## FeAgRb$_{2}$Cl$_{6}$ [Fm$\bar{3}$m]
DFT-HSE06 results
saturation magnetisation μ_0M_s: 0.00 T